Simulation summary

According to HSE06, on r²SCAN's cells, LaB3C3 clathrate has a HSE06 gap pressure coefficient ∂Eg/∂p of 4.9 meV per GPa and a dE_g/d(ln V) (HSE06) of -1.24 eV.
At the HSE06, on r²SCAN+rVV10's cells level, Er2Cs3Br3Cl6 (space group #164) (remark: 4f levels left out) shows a HSE06 gap pressure coefficient ∂Eg/∂p of -76.9 meV per GPa and a volume deformation potential aV of the HSE06 bandgap of 1.24 eV.